At the r2SCAN on r2SCAN+rVV10 geometries level, a surface O atom (bonded to 3 Hf, and to Ta of the adsorbate; 1.3 Å below the adsorbate-free surface's top heavy atom) beside the adsorbed product of the step O-H* + Ta(NtBu)(NEt2)3 → O-Ta(NtBu)(NEt2)2* + HNEt2 on (-111)-oriented monoclinic HfO2 after surface hydroxylation (2.3 × 10¹⁴ terminal and 2.3 × 10¹⁴ bridging OH groups/cm²) (surface coverage 0.76 nm⁻²) (remark: the product may have lower forms) shows a Bader charge on O in the ground state of -1.35 e and a final-state Bader charge of O, including the core-hole charge of -0.84 e.
At the r2SCAN+rVV10 level, halite-type ZnO with cobalt replacing 16.7% of the host cations (σ = 0, single SQS configuration, Zn40Co8O48) (remark: this method missed its lab check; a structure has almost no gap, so the k-mesh may be too coarse) shows a total energy difference with respect to the wurtzite phase of 124.0 meV per formula unit.
At the GGA-PBEsol level, P substituting for Al at the Σ5 (310)[001] symmetric tilt grain boundary in θ-CuAl2 (boundary loaded with 1.1 solute atoms per nm²) (remark: not checked against measurements; may include another fault beside the boundary) shows a segregation energy from the same sort of site in bulk CuAl2 (negative if bound) at the most stable site of -0.49 eV.
At the r2SCAN meta-GGA level, Hf at the bcc Mo Σ3(110) twist grain boundary (areal solute density 1/0.84 nm⁻²) (remark: this method missed its lab check) shows a lowest segregation energy, referenced to a substitutional site in bulk Mo (negative values favour segregation) of 0.04 eV.